First-principles data

Formula; Space group; Method; Remark; Result
Mg4 Mn1 O5; C2/m, monoclinic; r2SCAN+U; -; net magnetic moment 0.00 μB/atom
Cl2 Hg2 O2 Sr1; P2_1/c, monoclinic; r2SCAN meta-GGA; -; "energy above hull 0.0 meV/atom; cohesive energy 3.06 eV/atom; density 6.80 g/cm³; formation energy with spin-orbit coupling -1.494 eV/atom"
Cu4 Ge3 Sr2 Zn1; P-4m2, tetragonal; r2SCAN meta-GGA; -; "plasma frequency 4.84 eV; rms Fermi velocity 6.00 ×10⁵ m/s; resistivity times mean free path 14.1 ×10⁻¹⁶ Ω m²; lowest plasma frequency 4.02 eV; highest plasma frequency 5.20 eV; resistivity times mean free path along best axis 12.2 ×10⁻¹⁶ Ω m²"
C16H14I2N2; P21/c; r2SCAN+rVV10 shifted to the HSE06 gap; -; "refractive index at 589 nm (along b) 1.85; refractive index at 589 nm (nearly perpendicular to the bc plane) 1.88; refractive index at 589 nm (at 9° from c) 2.07"
Ce1 Ir1 Sn1; P-62m, hexagonal; r2SCAN meta-GGA; -; "states at the Fermi level per eV per atom of its element (Ce 5d) 0.24; states at the Fermi level per eV per atom of its element (Ce 4f) 1.75; states at the Fermi level per eV per atom of its element (Ir 5d) 0.11; states at the Fermi level per eV per atom of its element (Sn 5s) 0.006; states at the Fermi level per eV per atom of its element (Sn 5p) 0.10"
B4 Ca2 Co1 Ru3; P-4m2, tetragonal; r2SCAN meta-GGA; -; "field gradient Vzz (Ca) -4.53 ×10²¹ V/m²; field gradient's asymmetry (Ca) 0.23; quadrupole coupling size (Ca) 4.47 MHz; highest NQR line (Ca) 0.954 MHz; field gradient Vzz (Co) -0.67 ×10²¹ V/m²; field gradient's asymmetry (Co) 0.00"
PbUZrO6; P-31c; r2SCAN meta-GGA; -; calculated band gap 1.76 eV
Ag2 Br9 Cs3 Pb1; P-3m1, trigonal; r2SCAN+rVV10; -; "interband ε2 (3 eV) 0.33; interband ε2 (5 eV) 2.9"
PbO; Imm2; r2SCAN+rVV10; -; "mean Bader charge (Pb) 1.22 e; mean Bader charge (O) -1.22 e"
Ca3Ir2Si3; Pnma; r2SCAN meta-GGA; -; "electrons per atom (filled shells, Ir 5d) 8.2; band centre from the Fermi level (filled shells, Ir 5d) -3.42 eV; electrons per atom (filled shells, Si 3p) 3.3; band centre from the Fermi level (filled shells, Si 3p) -3.06 eV"
Ga1 Mg1 Zn1; C2/m, monoclinic; r2SCAN meta-GGA; -; "elastic constant (C11) 80.5 GPa; elastic constant (C12) 49.9 GPa; elastic constant (C13) 56.3 GPa; elastic constant (C22) 128 GPa; elastic constant (C23) 40.6 GPa; elastic constant (C33) 90.5 GPa"
Cr1 Mo3 V4; P4/mmm, tetragonal; r2SCAN meta-GGA; -; "permittivity at 633 nm (ε1) 3.8; permittivity at 633 nm (ε2) 29"
Ca8 N2 Sn1; Immm, orthorhombic; r2SCAN+rVV10; metallic, and in good metals electrons carry most of the heat; "bulk over shear modulus 1.41; longitudinal sound speed 5.10 km/s; transverse sound speed 3.08 km/s; mean sound speed 3.40 km/s; Debye temperature 334 K; minimum lattice thermal conductivity 0.68 W/(m K)"
B1 Ca1 Ru2 Zn2; P4/mmm, tetragonal; r2SCAN meta-GGA; -; states at the Fermi level 0.63 per eV per atom
Ag2 Au1 Ga8; C2/m, monoclinic; r2SCAN meta-GGA; -; volume 18.6 Å³/atom
Cs4 I5 K1; I4/mmm, tetragonal; r2SCAN+rVV10; -; mean electron effective mass 0.36 m_e
Li3Cr2UTe6; C2/m; r2SCAN+rVV10; -; "field gradient Vzz (Cr) -0.47 ×10²¹ V/m²; field gradient's asymmetry (Cr) 0.05; quadrupole coupling size (Cr) 1.69 MHz; highest NQR line (Cr) 0.844 MHz"
Co1 Sn4; P3_121, trigonal; r2SCAN meta-GGA; -; "interband ε2 (0.5 eV) 55; interband ε2 (0.75 eV) 49; interband ε2 (1 eV) 52; interband ε2 (1.25 eV) 49; interband ε2 (1.5 eV) 53; interband ε2 (2 eV) 45"
Mg3Al8; C2/m; r2SCAN meta-GGA; -; "permittivity at 633 nm (ε1) -44; permittivity at 633 nm (ε2) 33"
Fe4 Mn1 Si2 V1; R-3m, rhombohedral; r2SCAN meta-GGA; -; "states at the Fermi level per eV per atom of its element (V 3d) 0.18; states at the Fermi level per eV per atom of its element (Mn 3d) 0.37; states at the Fermi level per eV per atom of its element (Fe 3d) 0.47; states at the Fermi level per eV per atom of its element (Si 3p) 0.046"
Co1 Hf1 P1; Pnma, orthorhombic; r2SCAN meta-GGA; -; states at the Fermi level 0.10 per eV per atom
Er1 I1 S1; Pmmn, orthorhombic; HSE06 hybrid DFT; 4f levels left out; "calculated least direct gap 3.46 eV; calculated band gap with spin-orbit coupling 3.27 eV; calculated least direct gap with spin-orbit coupling 3.27 eV"
Ag1 Rh1 Zn2; P4/mmm, tetragonal; r2SCAN meta-GGA; -; "plasma frequency 4.92 eV; rms Fermi velocity 8.20 ×10⁵ m/s; resistivity times mean free path 17.3 ×10⁻¹⁶ Ω m²; lowest plasma frequency 4.57 eV; highest plasma frequency 5.54 eV; resistivity times mean free path along best axis 13.4 ×10⁻¹⁶ Ω m²"
Ga1 Mn4 Se8; F-43m, cubic; r2SCAN meta-GGA; -; band centre from the Fermi level (filled shells, Se 4p) -3.28 eV